Crystal; Space group; System; Method; Remark; Result
Pd₃Pt₂Fe₄Mn; Pm, no. 6; -; GGA-PBE; -; "near-Fermi-level density of states (DOS, window half-width ≈ 0.2 eV) 0.710 states/eV per atom; electron spin polarization in an energy window around E_F -52.54 %; max. atomic spin moment m_s 3.681 μB"
Cr₄ZnCoO₈; F-43m, no. 216; -; r²SCAN; -; formation enthalpy -2.19 eV atom⁻¹
Co₆Ta₇ mu phase; -; -; GGA-PBEsol; -; near-Fermi-level density of states (DOS, window half-width ≈ 0.4 eV) 1.028 states/eV per atom
ScInGa2O6; R3; +3% biaxial strain in the (0001) plane; MACE-MPA-0+D3(BJ) (machine-learned potential); -; "total energy per atom referenced to zero strain 21.54 meV atom⁻¹; average in-plane stress (σ_xx + σ_yy)/2 (tensile > 0) 10.17 GPa"
3R-RhCuO₂; -; +1.6% uniaxial strain along [1-100], other dimensions held; GGA-PBEsol; doubtful; average electron effective mass 0.53 m_0
K2CuGaCl6; Fm-3m; -; SevenNet-0 (machine-learned potential); -; "stiffness matrix element C11 9.10 GPa; stiffness matrix element C12 49.29 GPa; stiffness matrix element C44 15.76 GPa"
W2MoSi6; C222; at 5 GPa; GGA-PBE; -; calculated band gap 0.00 eV
ordered Hg₀.₅Zn₀.₅S; P3m1, no. 156; at 3 GPa; GGA-PBEsol; -; calculated band gap 0.30 eV
AlInN₂O₈; C2, no. 5; -; SCAN; -; calculated direct gap E_g,dir 3.896 eV
NbTa₂Si₆; C222, no. 21; -; r²SCAN; -; volume 14.5 A^3/atom
rock-salt ZnSe; -; -; RPBE; -; "near-Fermi-level density of states (DOS, window half-width ≈ 0.2 eV) 0.190 states/eV per atom; mean magnitude of the group velocity on the Fermi surface 4.348 10⁵ m/s"
Fe2PtNi2; Cm; +3% biaxial strain in the (001) plane; MACE-MPA-0 (machine-learned potential); -; "total energy per atom referenced to zero strain 11.15 meV atom⁻¹; average in-plane stress (σ_xx + σ_yy)/2 (tensile > 0) 4.022 GPa"